First-principles data

Formula & System & Theory & Remark & Result \\
\hline
Ge on In's site near the interface of amorphous HfO2 on amorphous In3GaZn2O8 & 0.7 Å into the amorphous In3GaZn2O8 from interface 2, at a site bonded to 6 O & TASK & one site in one model; one charge is only metastable; the glass itself may hold the carrier; the same calculation in HSE06 missed its lab check & (+1/-1) charge transition level above the a-In$_3$GaZn$_2$O$_8$ VBM 2.70 eV; (0/-1) charge transition level above the a-In$_3$GaZn$_2$O$_8$ VBM 2.15 eV \\
interstitial O atom in the vicinity of the a-Al$_2$O$_3$/a-In$_3$GaZn$_2$O$_8$ interface & depth 7.3 Å in a-In$_3$GaZn$_2$O$_8$ from interface 2, q = +2: 1 In, 1 O and 1 Zn neighbours, q = -2: 2 In and 2 Zn neighbours & TASK & one site in one model; the glass itself may hold the carrier; the same calculation in HSE06 missed its lab check & (0/-2) charge transition level above the a-In$_3$GaZn$_2$O$_8$ VBM 0.64 eV \\